Computed values

compound & space group & theory & remark & energy relative to the composition-weighted average of PbSbO$_2$I and PbAsO$_2$I in their Cmcm forms [meV per atom] \\
\hline
Pb$_2$SbAsO$_4$I$_2$ & Amm2, orthorhombic & DFT-LDA & doubtful: it includes the strain energy of another functional's geometry & 5.625 \\